Simulation summary

C18H8N4O2 in C2/m, at 2 GPa / rVV10 / lowest Γ-point phonon frequency excluding acoustic modes (imaginary reported as negative) 61.46 1/cm
powellite (CaMoO4), -1% biaxial strain in the (001) plane / PBEsol / lowest Γ-point phonon frequency excluding acoustic modes (imaginary reported as negative) 97.15 1/cm / average high-frequency dielectric constant 4.114 / directionally averaged long-wavelength refractive index 2.028 / birefringence Δn (ne − no) 0.018; vs lab value: unstrained CaMoO4 (I41/a): refractive index = 1.97; unstrained CaMoO4 (powellite, I41/a): size of the birefringence = 0.011 (at 589 nm)